Computed values

CsLiSnBr5Cl [P1] by DFT-PBEsol → mean electronic relative permittivity 3.129, long-wavelength refractive index (mean over directions) 1.769
orthorhombic ordered Mg0.75Zn0.25Se [Amm2] by r2SCAN+D4 → mean electronic relative permittivity 4.506, long-wavelength refractive index (mean over directions) 2.123
orthorhombic CsRbCaBrI3 [Imm2] by DFT-PBEsol → mean electronic relative permittivity 3.172, long-wavelength refractive index (mean over directions) 1.781
rhombohedral Cs5CuSbAs [R3m] by r2SCAN+D3(BJ)-ATM → mean electronic relative permittivity 6.393, long-wavelength refractive index (mean over directions) 2.529